Computed values

With r²SCAN+rVV10, we obtain for the reaction Al-O + H2O → Al-OH + H-O of one molecule with one Al-O bond in Zr$_2$Al$_2$O$_7$ (amorphous) (at one 2.08 Å bond picked as typical, with the attacked Al bonded to 5 O, and the leaving O to 2 Al and 2 Zr at angles of 91°, 94° and 109° to the bond, with the molecule beside it, before it reacts) (remark: a learned potential made the glass; other bonds change too) an attacked-Al Bader charge of 2.49 e, a Bader charge on the leaving O atom of -1.43 e, a Bader charge of the molecule-derived O of -1.41 e and a q$_{Bader}$(transferred H) of 0.64 e.
Calculations on the reaction Al-O + NH3 → Al-NH2 + H-O of one molecule with one Al-O bond in Al$_2$O$_3$ (amorphous) (in the pre-reaction complex at one representative 1.77 Å Al–O bond, attacked Al coordinated by 4 O, leaving O by 3 Al at 115° and 118° to that bond) with r²SCAN+rVV10 (remark: a learned potential made the glass; other bonds change too) yield an attacked-Al Bader charge of 2.49 e, a Bader charge on the leaving O atom of -1.65 e, a Bader charge of the molecule-derived N of -1.42 e and a q$_{Bader}$(transferred H) of 0.48 e.